Calculated properties

Compound & Space group & System & Functional & Remark & Result \\
\hline
TiMo₂ & P2₁/m & (010) surface plane, 8.8 Å film & PBEsol & - & electronic density of states near the Fermi level (within about 0.2 eV) 1.088 states/eV per atom \\
ZrNb & P2₁/m & (001) surface plane, 11.3 Å film & PBE & - & electronic density of states near the Fermi level (within about 0.2 eV) 1.326 states/eV per atom \\
Tl₂WCl₆ & Fm3̄m & (110) surface plane, 14.2 Å film & PBEsol & - & electronic density of states near the Fermi level (within about 0.2 eV) 1.220 states/eV per atom \\
MnBi (manganese bismuth) & P6₃/mmc & (101̄0) surface plane, 3.7 Å film & r2SCAN & - & electronic density of states near the Fermi level (within about 0.2 eV) 0.422 states/eV per atom; max. atomic spin moment m_s 3.850 μ_B \\
LaFe2AsN & Cmcm & (100) surface, 7.7 Å film & PBEsol & doubtful & electronic density of states near the Fermi level (within about 0.2 eV) 0.957 states/eV per atom \\
Hf₂SSe₂Te & Pm & two-dimensional crystal, 4 layers & PBE+D3(BJ) & doubtful & electronic density of states near the Fermi level (within about 0.2 eV) 0.102 states/eV per atom \\
Ru₂Cu₃Al₅ & C2/m & (100) surface plane, 18.2 Å film & PBEsol & - & electronic density of states near the Fermi level (within about 0.2 eV) 0.427 states/eV per atom \\
HfWO₄ & Cmmm & (100) surface plane, 10.2 Å film & r2SCAN & - & electronic density of states near the Fermi level (within about 0.2 eV) 0.433 states/eV per atom \\
rutile vanadium dioxide & P4₂/mnm & (001) surface plane, 4.1 Å film & WC & - & electronic density of states near the Fermi level (within about 0.2 eV) 0.646 states/eV per atom \\
PtAu & P4/mmm & - & PBE & - & electronic density of states near the Fermi level (within about 0.2 eV) 0.798 states/eV per atom; average Fermi velocity 4.867 10⁵ m/s \\
ordered W₀.₅Mo₀.₅ & P2₁/m & (001) surface plane, 20.5 Å film & r2SCAN & - & electronic density of states near the Fermi level (within about 0.2 eV) 0.595 states/eV per atom \\
IrPtSi₂ & P2₁/m & (001) surface plane, 6.1 Å film & PBE & - & electronic density of states near the Fermi level (within about 0.2 eV) 0.386 states/eV per atom \\
PdCd₃ & Pm3̄m & - & PBE & doubtful & electronic density of states near the Fermi level (within about 0.2 eV) 0.308 states/eV per atom \\
NbWS₄ & Cm & two-dimensional crystal, 1 layer & PBE+rVV10L & - & electronic density of states near the Fermi level (within about 0.2 eV) 0.462 states/eV per atom \\
Ni2CuAl & Pmm2 & (110) surface, 8.3 Å film & PBEsol & - & electronic density of states near the Fermi level (within about 0.2 eV) 0.641 states/eV per atom \\
L11 NiCu & - & - & PBE & doubtful & electronic density of states near the Fermi level (within about 0.2 eV) 0.833 states/eV per atom; spin polarisation near the Fermi level -17.83 % \\
FeB-type TiSi & Pnma & (100) surface, 16.3 Å film & r2SCAN & - & electronic density of states near the Fermi level (within about 0.2 eV) 0.467 states/eV per atom \\
1T-titanium diselenide & - & two-dimensional crystal, 3 layers & LDA (VWN) & - & electronic density of states near the Fermi level (within about 0.2 eV) 0.312 states/eV per atom \\
PdAu₃ & I4/mmm & (100) surface plane, 6.1 Å film & PBEsol & - & electronic density of states near the Fermi level (within about 0.2 eV) 0.377 states/eV per atom \\
silicon-II & - & (110) surface plane, 6.8 Å film & PBE & doubtful: the k-mesh, or the interpolation on it, may be too coarse & electronic density of states near the Fermi level (within about 0.2 eV) 0.445 states/eV per atom \\
L10 IrV & - & (110) surface plane, 9.6 Å film & vdW-DF-cx & - & electronic density of states near the Fermi level (within about 0.2 eV) 1.117 states/eV per atom \\
CsCl-type MgAu & - & (110) surface plane, 18.7 Å film & PBE & - & electronic density of states near the Fermi level (within about 0.2 eV) 0.329 states/eV per atom \\
CoNiGeSi & P2₁/m & - & LDA & - & electronic density of states near the Fermi level (within about 0.2 eV) 0.402 states/eV per atom \\
PdCoO₂ delafossite & - & (112̄0) surface plane, 4.2 Å film & PBEsol & - & electronic density of states near the Fermi level (within about 0.2 eV) 0.867 states/eV per atom \\
EuGe2-type calcium disilicide & P3̄m1 & (112̄0) surface plane, 11.6 Å film & LDA (VWN) & - & electronic density of states near the Fermi level (within about 0.2 eV) 0.225 states/eV per atom \\
Cu (copper) & Fm3̄m & (001) surface plane, 7.1 Å film & LDA & - & electronic density of states near the Fermi level (within about 0.2 eV) 0.352 states/eV per atom \\
NiCu₂Al₃ & P3̄m1 & (101̄0) surface plane, 7.1 Å film & optB86b-vdW & - & electronic density of states near the Fermi level (within about 0.2 eV) 0.360 states/eV per atom \\
ordered Zr₀.₅Ti₀.₅C & Pmmn & - & LDA & - & electronic density of states near the Fermi level (within about 0.2 eV) 0.144 states/eV per atom \\
fluorite-type platinum dialuminide & Fm3̄m & (110) surface plane, 6.3 Å film & PBE & doubtful & electronic density of states near the Fermi level (within about 0.2 eV) 0.594 states/eV per atom \\
CrB₄ (chromium tetraboride) & Immm & (110) surface plane, 9.7 Å film & PBE & doubtful & electronic density of states near the Fermi level (within about 0.2 eV) 0.327 states/eV per atom \\
ordered Hf₀.₅Zr₀.₅C & P4/mmm & (110) surface plane, 9.3 Å film & r2SCAN & - & electronic density of states near the Fermi level (within about 0.2 eV) 0.132 states/eV per atom \\
LiAuSn & P6₃/mmc & (101̄0) surface plane, 4.1 Å film & PBE & - & electronic density of states near the Fermi level (within about 0.2 eV) 0.724 states/eV per atom \\